1. bare (100) face of silicon (asymmetric dimers, p(2×2) periodicity) versus noncrystalline SiO₂ carrying 4.1 OH groups per square nanometre, initial uptake of Si2H6 with no inhibitor, precursor partial pressure 10 Pa: transition-state theory on HSE06-D3(BJ)//r²SCAN+rVV10 (no better than guessing on published processes) (remark: r2SCAN+rVV10 missed its lab check on sticking probabilities; first steps on ideal surfaces, not a film's selectivity; one patch of a glass that a learned potential made; the limits are for a further step that takes 1 s or no time; the slab has a lower form; this approach missed its lab check on selectivity) lower limit of log10 of the uptake rate on bare Si over that on SiO2 (500 °C) 8.8, lower limit of log10 of the uptake rate on bare Si over that on SiO2 (600 °C) 7.2, upper limit of log10 of the uptake rate on bare Si over that on SiO2 (500 °C) 10.2, upper limit of log10 of the uptake rate on bare Si over that on SiO2 (600 °C) 9.1